| Crystal | Space group | Case | Theory | Atomic volume [Å3/atom] |
|---|---|---|---|---|
| WHfO4 | Cmmm | - | PBE | 12 |
| NbWS2Se2 | Pm | 2 + 2 superlattice | PBE+D3(BJ) | 19 |
| YScAlN3 | P2/c | 2 + 2 superlattice | PBEsol | 11 |
| ordered Hf0.5Zr0.5WN2 | P-3m1 | 2 + 2 superlattice | PBE | 11 |